Fr<sub>2</sub>SbCl<sub>5</sub> (I4mm); r2SCAN+rVV10; hole mass (in the ab plane) 1.9 m_e
CsSrNbS<sub>4</sub> (cesium strontium niobium sulfide) (P2<sub>1</sub>/m); r2SCAN+rVV10; hole mass (along b) 0.60 m_e; hole mass (at 2° from a) 4.7 m_e; hole mass (at 2° from the normal to the ab plane) 17 m_e
CsBe<sub>2</sub>Cl<sub>5</sub> (cesium beryllium chloride) (C2); r2SCAN+rVV10; hole mass (along b) 4.7 m_e; hole mass (at 3° from the normal to the bc plane) 8.9 m_e; hole mass (at 3° from c) 18 m_e
Rb<sub>2</sub>SeBr<sub>4</sub> (I4/mmm); r2SCAN+rVV10; hole mass (in the ab plane) 5.2 m_e
Cs<sub>2</sub>PbCoBr<sub>6</sub> (cesium lead cobalt bromide) (C2/m); r2SCAN+U+rVV10; hole mass (normal to the ab plane) 1.7 m_e; hole mass (along b) 2.9 m_e; hole mass (along a) 3.1 m_e
AcNpO<sub>4</sub>(OH)<sub>2</sub> (P-1); r2SCAN meta-GGA; hole mass (at 10° from [11−1]) 1.9 m_e; hole mass (at 15° from [1−10]) 3.6 m_e; hole mass (at 2° from [101]) 10 m_e
K<sub>2</sub>NaMnCl<sub>6</sub> (potassium sodium manganese chloride) (I4/m); r2SCAN+U+rVV10; hole mass (in the ab plane) 4.3 m_e; hole mass (along c) 1.8 m_e
PbFCl-type NdSeF; r2SCAN meta-GGA; hole mass (in the ab plane) 0.37 m_e; hole mass (along c) 7.2 m_e